DFT results

r²SCAN run on amorphous InGaZnO4 (cooled at 270 K/ps), O atom (of a hydroxyl; neighbours Ga at 1.85 Å (which has 4 O), Ga at 1.99 Å (5 O); H at 0.982 Å; 0.98 Å from the defect) at interstitial H (charge +1; as a hydroxyl; nearest metals Ga at 2.3 Å, Zn at 2.5 Å, Zn at 2.6 Å, Ga at 2.6 Å and Zn at 2.8 Å) (remark: such values missed their lab check; a learned potential made the glass; includes a lasting rearrangement of the glass) finished: quadrupole coupling C_Q of ¹⁷O = 6.32 MHz, field-gradient asymmetry η = 0.54